* ditantalum silicide (Ta2Si) [I4/mcm, tetragonal], Ti-for-Ta substitution, on 1 of 16 sublattice sites: r²SCAN+D3(BJ) energy of substitution -0.3 eV
* B20 cobalt monosilicide, In-for-Co substitution, on 1 of 16 sublattice sites: PBEsol energy of substitution 5.1 eV
* Sc6ZrSe8 [I4/mmm], Te substituting for Se (6-fold site), 1 in 16: AM05 (remark: doubtful: it includes the strain energy of another functional's geometry) energy of substitution 1.4 eV
* Sr4SiGe3 [Pmm2], Ga substituting for Ge (site 1 of 3), 1 in 12: HSE06 energy of substitution 0.1 eV
* ZnYCsTe3 [Cmcm, orthorhombic], Bi-for-Y substitution, on 1 of 6 sublattice sites: PBEsol energy of substitution 3.3 eV
* CuAu I, Pt-for-Cu substitution, on 1 of 16 sublattice sites: HSE06 energy of substitution 0.0 eV
* Ge5Si [P-1], Ga substituting for Ge (site 5 of 5), 1 in 20: r2SCAN energy of substitution 0.2 eV
* ordered Mg1.5Zn1.5La [R3m, rhombohedral], Ni-for-Zn substitution (site 1 of 3), on 1 of 12 sublattice sites: HSE06 (remark: doubtful) energy of substitution 0.4 eV
* Zr5CSb3 [P63/mcm, hexagonal], Na-for-Zr substitution (17-fold site), on 1 of 20 sublattice sites: WC (remark: doubtful: it includes the strain energy of another functional's geometry) energy of substitution 2.0 eV
* rhombohedral beta-CuCNS, Sb-for-C substitution, on 1 of 8 sublattice sites: HSE06 energy of substitution 2.8 eV
* iron dinitride (FeN2) [Pnnm, orthorhombic], Ni-for-Fe substitution, on 1 of 8 sublattice sites: vdW-DF2 energy of substitution 0.3 eV
* Sn4MoNb [I4/mcm, tetragonal], Pb-for-Sn substitution, on 1 of 16 sublattice sites: r2SCAN energy of substitution 0.5 eV
* monoclinic silver carbonate, Co-for-C substitution, on 1 of 6 sublattice sites: HSE06 (remark: doubtful: it includes the strain energy of another functional's geometry) energy of substitution 3.2 eV
* Ba3InSe4Br [Fmmm], S substituting for Br, 1 in 4: optB88-vdW (remark: doubtful: it includes the strain energy of another functional's geometry) energy of substitution 2.2 eV
* CuK2Br3 [Pnma, orthorhombic], I-for-Br substitution (site 1 of 3), on 1 of 24 sublattice sites: LDA (remark: doubtful: it includes the strain energy of another functional's geometry) energy of substitution 0.6 eV
* Pb6YSr [Fm-3m, cubic], Ga-for-Pb substitution, on 1 of 24 sublattice sites: optB88-vdW (remark: doubtful: it includes the strain energy of another functional's geometry) energy of substitution 0.1 eV
* RhRuSr2O6 [R-3, rhombohedral], Na-for-Sr substitution, on 1 of 6 sublattice sites: HSE06 (remark: doubtful) energy of substitution 4.3 eV
* Sn2BeMgP4 [I-4, tetragonal], In-for-Mg substitution, on 1 of 4 sublattice sites: TPSS (remark: doubtful: it includes the strain energy of another functional's geometry) energy of substitution 1.5 eV
* GeSi11 [C222, orthorhombic], As-for-Ge substitution, on 1 of 4 sublattice sites: optB88-vdW (remark: doubtful: it includes the strain energy of another functional's geometry) energy of substitution 0.5 eV
* Ir7Mn4Ge6 [Im-3m, cubic], Ag-for-Ir substitution (6-fold site), on 1 of 14 sublattice sites: rev-vdW-DF2 (remark: not the ground state; doubtful: it includes the strain energy of another functional's geometry) energy of substitution 2.2 eV
* YLa2Mg5 [C2/m, monoclinic], Hf-for-Y substitution, on 1 of 4 sublattice sites: SevenNet-0 (machine-learned potential) energy of substitution 1.1 eV
* anatase titanium dioxide [I41/amd, tetragonal], As-for-O substitution, on 1 of 20 sublattice sites: r²SCAN+rVV10 (remark: doubtful: it includes the strain energy of another functional's geometry) energy of substitution 7.8 eV
* BiPdMg2 [P4/mmm, tetragonal], Ag-for-Mg substitution, on 1 of 16 sublattice sites: SevenNet-0 (machine-learned potential) energy of substitution 0.7 eV
* CaLa4Se5 [I4/m], Te substituting for Se (next to 1 Ca and 5 La), 1 in 15: HSE06 energy of substitution 1.0 eV